Computed values

Sn3Ge3Si4 in #8, Al atom occupying a Ge lattice site (Al_Ge) (next to 1 Ge, 1 Si and 2 Sn), on 1 of 9 sublattice sites by r2SCAN meta-GGA → substitutional energy 0.38 eV
In7P3As4 in #160, neutral vacancy on the In sublattice (V_In) (site 4 of 7), 42-atom host supercell by r2SCAN+D3(BJ) (remark: doubtful: the moment doesn't fit the electron count, so bands are partly filled on this k-mesh) → total spin magnetic moment of the cell 1.868 μ_B, maximum spin magnetic moment on a single atom 0.415 μ_B
TiPt2Cu in I4/mmm, (100) surface, 5.8 Å film by DFT (PBEsol) → electronic DOS in a window of about ±0.2 eV centered on the Fermi energy 1.286 states/eV per atom
TlY3 in #166, Hg atom occupying a Tl lattice site (Hg_Tl), +0.75% biaxial strain in the (111) plane, 1/9 doping by HSE06 hybrid DFT → substitutional energy 0.04 eV
AgNiLaSi2 in #129, (100) surface plane, 4.2-Å-thick slab by WC → workfunction 2.80 eV
TiGe2 in #180 by r2SCAN-L → electronic DOS in a window of about ±0.4 eV centered on the Fermi energy 0.457 states/eV per atom
Al4Ni2CoIr in #107, (100) surface plane, 4.0-Å-thick slab by r2SCAN meta-GGA → electronic DOS in a window of about ±0.2 eV centered on the Fermi energy 0.696 states/eV per atom
Zn2AuZr in #216, Ni atom occupying a Zn lattice site (Ni_Zn) (next to 4 Au and 4 Zn), on 1 of 16 sublattice sites by AM05 → electronic DOS in a window of about ±0.4 eV centered on the Fermi energy 0.299 states/eV per atom
AlInZr6 in #200 by DFT-LDA → electronic DOS in a window of about ±0.4 eV centered on the Fermi energy 1.149 states/eV per atom
gamma-GaSe in #160, Mg atom occupying a Ga lattice site (Mg_Ga) (site 1 of 2), on 1 of 14 sublattice sites by rVV10 → substitutional energy -0.17 eV
Zn6Au6Ca in #191, neutral N in an interstitial position (N_i), 39 atoms per supercell, pure elements as reference by DFT (PBEsol) (remark: doubtful) → formation enthalpy 2.11 eV
Sn3Au3Ca in #11, (010) surface plane, 9.4-Å-thick slab by vdW-DF2 → workfunction 4.38 eV
AgCu2Sn3 in #167 by DFT (PBEsol) → bulk modulus B 86 GPa
SnHgCu2S3Te in #8, Se atom occupying a S lattice site (Se_S) (site 2 of 2), on 1 of 12 sublattice sites by r2SCAN meta-GGA → substitutional energy 0.09 eV
AgCsSiAs2 in #12, neutral vacancy on the As sublattice (V_As), 30-atom host supercell by r2SCAN meta-GGA → calculated widest band gap in the vicinity of the Fermi level 0.547 eV, calculated E_gap (HOMO-LUMO) 0.000 eV
Hg3S2Se in #36, (010) surface plane, 7.3-Å-thick slab by r2SCAN meta-GGA → calculated band gap 0.98 eV